DFT results

Formula & Space group & System & Method & Remark & Result \\
\hline
F$_{6}$K$_{2}$LaNa & I4/m & +0.75% biaxial strain in the (001) plane & SevenNet-l3i5 (machine-learned potential) & - & E$_{strain}$ 0.283 meV/atom; mean in-plane stress (negative in compression) 0.326 GPa \\
ScInSi2O7 & Imma & -3% biaxial strain in the (001) plane, other dimensions held & PET-MAD-S 1.6 (machine-learned potential) & - & E$_{strain}$ 35.41 meV/atom; mean in-plane stress (negative in compression) -21.67 GPa \\
TaVMoGa$_4$ & I$\bar{4}$m2 & - & PET-OMAD-S (machine-learned potential) & - & lowest q = 0 optical phonon frequency ν$_{opt}$ (minus sign if imaginary) 72.63 cm^-1 \\
γ-Ge$_3$N$_4$ & Fd$\bar{3}$m & -0.8% biaxial strain in the (110) plane & r2SCAN & - & median photon energy hν for optical transitions 8.546 eV; E$_{strain}$ 2.662 meV/atom; mean in-plane stress (negative in compression) -4.862 GPa \\
Cu3POSe3 & Cm & - & PBEsol & doubtful: the gap is so narrow that the bands may be inverted & hole effective mass m$_h$* harmonically averaged over directions 0.556 m_0 \\
SrO$_2$ & Pnma & - & HSE06 & - & calculated minimum vertical band gap 4.825 eV \\
Hf3SSe2Te3 & P3m1 & -0.8% biaxial strain in the (0001) plane & HSE06 & - & density of electronic states g(E) within roughly 0.2 eV on either side of the Fermi level 0.131 states/eV per atom \\
TiAu$_6$Al$_6$ & Immm & - & vdW-DF-cx & - & density of electronic states g(E) within roughly 0.4 eV on either side of the Fermi level 0.396 states/eV per atom \\
SrAgAl3Ga3 & P4mm & -1.5% biaxial strain in the (100) plane & AM05 & - & calculated energy gap 0.00 eV \\
HfZrO$_4$ & I4$_1$/a & +0.5% biaxial strain in the (001) plane & PBEsol & - & lowest q = 0 optical phonon frequency ν$_{opt}$ (minus sign if imaginary) 82.99 cm^-1; mean electronic dielectric constant ε$_∞$ 5.371; static refractive index n(0) averaged over directions 2.318; birefringence Δn (n$_e$ − n$_o$) -0.128 \\
Zn$_8$SSe$_2$Te$_5$ & Pmm2 & - & GAM & doubtful: it includes the strain energy of another functional's geometry & heat of formation -0.37 eV/atom \\
Pb$_3$Sn$_2$SSe$_4$ & R3m & -3% biaxial strain in the (0001) plane & PBEsol & - & volume 26.2 Å³ per atom \\
Sn4FeAl2O & P-3m1 & - & HSE06 & - & calculated energy gap 0.00 eV \\
PuSi$_3$ & Pm$\bar{3}$m & - & HISS & not the ground state & net spin moment 1.20 μ_B/atom \\
KMnBiCl$_6$ & P312 & spins alternating (0001) planes & BEEF-vdW & doubtful: it includes the strain energy of another functional's geometry & energy difference ΔE with respect to the ferromagnetically initialised state -1.05 meV per Mn atom \\
HgBe$_3$S$_3$Te & P3m1 & - & MACE-MPA-0 (machine-learned potential) & - & elastic modulus C$_{44}$ 30.41 GPa; polycrystalline Poisson's ratio ν (Hill average) 0.305; longitudinal wave velocity of the polycrystalline aggregate 4.979 km/s; transverse sound velocity v$_t$ of the polycrystalline aggregate 2.638 km/s; elastic-constant Debye temperature T$_D$ 326.9 K \\